According to HSE06 (relaxed in HSE06), V_O in a-InGaZnO4 (sample-averaged value) (remark: a learned potential made the glass; not checked against measurements) has a long-range migration barrier from the lowest-energy site, charge state +2 of 1.42 eV.